amorphous InGaZnO4 (cooled at 270 K/ps), O atom (bonded to 2 In and 2 Ga; 3.11 Å from the defect) at an O vacancy (charge +2; the missing O was bonded to 1 In, 1 Ga and 2 Zn; nearest metals Zn at 1.6 Å, In at 2.3 Å, Zn at 2.3 Å, Ga at 2.7 Å and In at 3.4 Å) by r²SCAN (remark: not checked against measurements; a learned potential made the glass; without the cell's charged background, about 0.2 eV higher per unit of positive charge; with the core hole its sign may differ) => initial-state ΔBE(O 1s) vs. the O mean in the defect-free film 0.69 eV, change in the atom's initial-state O 1s binding energy on introducing the defect 0.13 eV